1. α-cristobalite SiO2(101) with 4.9 OCH3 per nm², RuO4 adsorbed, 1.63 nm² cell: r2SCAN+rVV10 d(Ru_ads–O_surf), shortest 3.09 Å, adsorbate net charge from Bader analysis -0.05 e
2. amorphous MoO3 slab with a surface OH density of 4.1 per nm², modeling the native oxide on molybdenum, (1,3-cyclohexadiene)(p-cymene)ruthenium adsorbed, 1.46 nm² periodic slab model: r2SCAN+rVV10 (remark: one patch of a glass that a learned potential made) d(Ru_ads–O_surf), shortest 2.03 Å, max. Δd/d0 of the molecule's Ru-C bonds on adsorption 12 %, adsorbate net charge from Bader analysis 1.72 e